1. trigonal InGaN$_2$ [P3m1]: MACE-MPA-0 (machine-learned potential) atomic volume 14 Å3/atom
2. tetragonal HfCoNiSi$_2$ [I$\bar{4}$m2], [100]–[001] shear strain: +0.75%: PET-OMat-S (machine-learned potential) strain energy 0.246 meV/atom, σ$_{shear}$ 0.753 GPa
3. Sc2PbSnO6 [P4/mmm]: MACE-MPA-0 (machine-learned potential) atomic volume 15 Å3/atom
4. orthorhombic zirconium titanate (ZrTiO$_4$) [Cmmm], +1% biaxial strain parallel to (001): rigid-ion Morse (force field) atomic volume 12 Å3/atom